tetragonal PdRb2H2(001) surface (space group I4/mmm, no. 139), 19.0 Å thick / HISS (remark: doubtful: it includes the strain energy of another functional's geometry) / surface energy per unit area: 0.1 J/m^2
monoclinic AuZnPt2 (space group C2/c, no. 15) / PBEsol / longitudinal wave speed cL in a polycrystal: 3.817 km s⁻¹ / transverse wave speed cT in a polycrystalline solid: 1.464 km s⁻¹ / Debye temperature from elastic wave velocities: 199.9 K
trigonal Zn3ZrY2(10-10) surface (space group P-3m1, no. 164), 4.2 Å thick / HSE06 (remark: doubtful: it includes the strain energy of another functional's geometry) / surface energy per unit area: 1.3 J/m^2
1T-VS2 / LDA / electronic DOS in a window of about ±0.4 eV centered on the Fermi energy: 0.696 states/eV per atom / spin polarization near EF: 1.60 % / largest atomic spin magnetic moment: 0.155 μ_B
monoclinic Ga2Cd2ZnLa2 (space group Cm, no. 8) / PBEsol / electronic DOS in a window of about ±0.4 eV centered on the Fermi energy: 0.610 states/eV per atom / Voigt–Reuss–Hill shear modulus: 31.42 GPa / Young's modulus E in the Hill approximation: 81.17 GPa / mixing energy relative to La2Zn3Ga2 and La2Cd3Ga2 in the C2/m structure: -4.191 meV atom⁻¹ / VRH Poisson's ratio: 0.292 / longitudinal wave speed cL in a polycrystal: 3.804 km s⁻¹
monoclinic BiLuO4 (space group C2/c, no. 15), neutral point defect Vac_Lu, 24-site supercell, all Δμ = 0 relative to the elemental phases / AM05 (remark: doubtful: it includes the strain energy of another functional's geometry) / formation enthalpy: 15.0 eV
tetragonal Bi2SnGa2 (space group I4/mmm, no. 139) / PBEsol / bulk elastic modulus: 54 GPa
La3BiIn4O12 (space group Pm) / r2SCAN / mean atomic volume: 14 Å3/atom
orthorhombic CuAg4 (space group Cmcm, no. 63) / r2SCAN / E_form: 0.1 eV/atom
monoclinic Sn2Ca4S3O5 (space group Pm, no. 6) / PBEsol / mean atomic volume: 17 Å3/atom
NaCNS (space group Pnma), P substituting for S, 1 in 8 / mBEEF (remark: doubtful: it includes the strain energy of another functional's geometry) / substitution energy E_sub: 2.2 eV
rhombohedral AlCo4Mn2Ge (space group R-3m, no. 166), point defect Fe_Mn, 1/8 substitution / r2SCAN / electronic DOS in a window of about ±0.4 eV centered on the Fermi energy: 0.483 states/eV per atom / spin polarization near EF: 35.22 % / total spin magnetic moment of the cell: 37.44 μ_B / largest atomic spin magnetic moment: 3.111 μ_B
YBr3, neutral point defect Vac_Br in a sheet, calculated in a cell of 32 atoms / r2SCAN (remark: doubtful: the cell's symmetry or starting geometry may have kept it from a lower structure) / largest atomic spin magnetic moment: 0.139 μ_B
tetragonal GaFe5Ti4(110) surface (space group P4/mmm, no. 123), 4.1 Å thick / PBEsol (remark: doubtful) / surface energy per unit area: 2.4 J/m^2
orthorhombic TaLaN2O (space group Pmc2_1, no. 26), neutral point defect O_i, calculated in a cell of 40 atoms / PBEsol / largest displacement magnitude among host-lattice atoms: 0.432 angstrom
hexagonal Mn3VTa2 (space group P6_3/mmc, no. 194) / r2SCAN (remark: doubtful) / magnetic moment per atom: 0.7 μ_B/atom